Calculated properties

DFT-r2SCAN gives AgAuC2N2S2 (Cc) a ⟨d_NN⟩ for Ag of 2.088 Å and a ⟨d_NN⟩ for Au of 2.001 Å.